DFT results

[RPBE//rev-vdW-DF2] the reaction H2* + Cl* → HCl* + H* on Ir(111) precovered with 5.8 I per nm², 1.03 nm² cell (remark: it binds differently on the clean surface; the clean surface's value is doubtful): ΔETS relative to the clean surface (gas-phase reference for both) = 0.64 eV